hexagonal SrMn3O4 in #186 by r2SCAN+U -> magnetisation with spins free to turn 0.00 T, net moment per magnetic atom with spins free to turn 0.00 μB